Simulation summary

| formula | case | functional | remark | result |
|---|---|---|---|---|
| OH-covered amorphous SiO2 (4.1 nm⁻²) | etch step (*O)2SiF2 + HF(g) + H2O(g) → (*O)SiF3 + *OH + H2O(g) (HF breaking the Si-O back bond, with H2O as the proton's relay), at a site where one Si atom starts bonded to F at 1.58, F at 1.58, O at 1.59, O at 1.61 Å, 1.45 nm² cell | r2SCAN+rVV10 | one patch of a glass that a learned potential made; one site of one small amorphous model; the reference surface relaxed to a lower form; the surface is metastable, as it has a lower form | zero-point correction to the activation barrier from the adsorbed state 0.00 eV; zero-point correction to the apparent activation barrier, measured from the separated reactants 0.16 eV; ΔZPE for co-adsorbing both reactant molecules prior to reaction 0.17 eV; ZPE(separated products) − ZPE(separated reactants) 0.08 eV |
| Si(111) terminated with one H per outermost Si atom | etch step (*Si)SiCl3 → *SiCl + SiCl2(g) (SiCl2 leaving; once the site has reacted with 2 HCl), 1.15 nm² cell | r2SCAN+rVV10 | - | ZPE(TS) − ZPE(IS) -0.04 eV; ZPE correction to the reaction energy with products fully separated -0.06 eV |